According to r2SCAN+rVV10, GaMe3 adsorbed on Si(100)-(2×1), with one Br on each dimer atom (coverage 0.85 per nm², intact) (remark: at best metastable, as a reacted form is lower in r2SCAN+rVV10) has a net Bader charge of the adsorbate of -0.02 e and a vacuum energy level shift on adsorption of 0.11 eV.
At the transition-state theory with Eckart tunneling on ωB97M-V//ωB97X-D3(BJ) level, the gas-phase reaction Ru(C2H5)Cp(CO)2 + Si(CH3)(OSiH3)3 → Ru(C2H5)(CH3)(CO)2 + Si(OSiH3)3(cyclo[CHCHCHCHCH]) (second reactant: a molecular model of a methyl; surface modeled: a low-k organosilicate) (remark: not checked against measurements; another of the model's groups binds in the highest saddle, which may lie too low; part of the path wasn't followed, so the barrier may be higher) shows a decadic logarithm of the fraction of reactive collisions in the infinite-pressure limit at 100 °C of -44.0, a decadic logarithm of the fraction of reactive collisions in the infinite-pressure limit at 200 °C of -36.4, a decadic logarithm of the fraction of reactive collisions in the infinite-pressure limit at 300 °C of -31.4 and a decadic logarithm of the fraction of reactive collisions in the infinite-pressure limit at 400 °C of -27.8.
According to PBEsol ΔSCF on r2SCAN+rVV10 geometries, a C atom (in C6H5CoO; bonded to O and Co, and to 2 Cu of the surface) of the adsorbed product of the step CoCp(CO)2 → Co(C5H5)(CO)* + CO* on bare Cu(110) surface (coverage 0.93 per nm²) (remark: its lab check passed, but had no case like this; the product may have lower forms) has a C 1s BE (vs. E_F, one-point calibration to experiment) of 285.78 eV.
At the r2SCAN on HSE06 geometries level, N on O's site next to Si on Hf's site in HfSiO4 (space group I41/amd) (charge -2, spin 1/2, about C1 symmetry, nucleus: O with 2 Si at 1.65 to 1.79 Å and 1 Hf at 2.22 Å, 1.79 Å from the atom with the most spin) shows a ¹⁷O quadrupole coupling constant of 3.77 MHz and a spin density integrated over the atom's Voronoi cell of 0.034 electrons.
According to r2SCAN+rVV10, ZB Zn0.67Mg0.33O containing scandium dopants on 8.33% of cation sites and compensating cation vacancies at a site fraction of 4.17% (stress-free, one quasi-random Zn26Mg16Sc4O48 cell) (remark: not checked against measurements) has an energy relative to the wurtzite phase of 61.6 meV per formula unit.
At the HSE06 on r2SCAN geometries level, an In atom (bonded to 6 O; 3.38 Å from the defect) at an O vacancy holding two H (charge 0; as two H on metals; the missing O was bonded to 4 In; nearest metals In at 2.2 Å, In at 2.2 Å, In at 2.3 Å, In at 2.4 Å and Ga at 3.7 Å) in a-In-Ga-O (cation ratio In:Ga = 2:1) (remark: such values missed their lab check, which had only other elements; a learned potential made the glass; the sign means little, as η is near 1) shows a quadrupole coupling constant C_Q of ¹¹⁵In of -99 MHz.
At the r2SCAN molecular dynamics level, one impact of a neutral 50 eV Ar atom on clean monoclinic HfO2(-111) surface (incident at 75° from the normal, on a line that passes 0.52 Å from O at the top and 1.84 Å from Hf 0.9 Å below the top, slab at 0 K) (remark: one trajectory, not a mean) shows a final KE of the retained atoms (t = 294 fs) of 11.45 eV, a change in potential energy ΔU at the end of the trajectory, t = 294 fs of 9.13 eV and a total energy absorbed by the damping that represents the bulk at the final time of 294 fs of 8.32 eV.
At the r2SCAN+rVV10 on rev-vdW-DF2 geometries level, an ordered monolayer of the alkyne C14H26 (C-H* + R-C≡CH → C-CH=CHR*, R = dodecyl) on diamond(111) surface whose top C atoms each carry one H (4.56 molecules per nm², 1 per cell) (remark: not checked against measurements) shows a SAM formation energy per molecule vs the unfunctionalized surface and gas-phase precursor (negative if exothermic) of -2.28 eV.